| Crystal | Space group | Case | Theory | Remark | Formation enthalpy [eV] |
|---|---|---|---|---|---|
| MoSi2-type AlAu2 | I4/mmm | V_Au^0, in the aluminum-rich limit, using a cell of 27 atoms | PBEsol | doubtful: it includes the strain energy of another functional's geometry | 0.65 |
| hexagonal MoSeTe | P-6m2 | Mo_i^0, 24-atom cell, chemical potentials of the pure elements | PBE | doubtful: it includes the strain energy of another functional's geometry | 3.13 |
| MgCd2Zn3O6 | Cm | neutral O vacancy (site 1 of 6), 36-atom cell, from the pure elements | MACE-MPA-0 (machine-learned potential) | - | 2.85 |
| tetragonal barium ruthenium nickel arsenide (BaRuNiAs2) | I-4m2 | V_Ba^0, 25-atom cell, chemical potentials of the pure elements | PBEsol | - | 2.37 |
| Na2SeO4 | Fddd | neutral O vacancy, 28-atom cell, from the pure elements | MACE-MPA-0 (machine-learned potential) | - | 1.47 |
| monoclinic ordered Ge1.5Si1.5N4 | Pm | V_Si^0 (site 2 of 3), 28-atom cell, chemical potentials of the pure elements | PET-OMat-S (machine-learned potential) | - | 11.10 |
| monoclinic Ti-Nb-Al compound Ti2NbAl9 | C2/m | Nb_Ti^0, 36-atom cell, chemical potentials of the pure elements | vdW-DF-cx | doubtful: it includes the strain energy of another functional's geometry | -0.01 |
| cubic Au-Cu compound Au3Cu | Pm-3m | V_Cu^0, in the gold-rich limit, using a cell of 32 atoms | PBE+D4 | doubtful: it includes the strain energy of another functional's geometry | 0.59 |